SnO [Pmn21] by r2SCAN+rVV10 (remark: doubtful: it includes the strain energy of another functional's geometry) -> total energy with respect to the Cmc21 structure -51.59 meV per atom